DFT results

Task: estimate the r²SCAN+rVV10 result for a neutral helium interstitial defect in Ga2MnTa (P4/mmm, no. 123) (cell size N_atoms = 32) (remark: doubtful).
Answer: total spin magnetic moment of the cell 26.02 Bohr magnetons

Q: What does HSE06 give for a neutral indium-on-gallium antisite defect (site 3 of 3) in GaInAsSb (Pmm2, no. 25) (24-atom supercell, referenced to the pure elements) (remark: doubtful: it includes the strain energy of another functional's geometry)?
A: The defect formation enthalpy ΔHf is 0.07 eV.